Within r2SCAN, CsRbLi2Mg2O4 in Cm is found to have a mean atomic volume of 15 Å^3/atom.